Zr impurity at the (20-21) symmetric tilt boundary with [1-210] tilt axis in hexagonal close-packed Ru, one solute per 0.72 nm² of boundary area by RPBE (remark: the same calculation in r2SCAN missed its lab check) → energy change on moving the solute from a substitutional site in bulk Ru to the most stable segregation site -0.93 eV
In segregant at the Ti-terminated Ru(0001)/TiN(111) coincidence interface, interfacial solute density of one atom per 1.01 nm², 16:13 surface cells in coincidence at 13.9°, TiN side strained by 0.3% and 0.3% by RPBE (remark: not checked against measurements; an idealized interface, with no sites tried inside the TiN) → energy change on moving the solute from a substitutional site in bulk Ru to the most stable segregation site -0.71 eV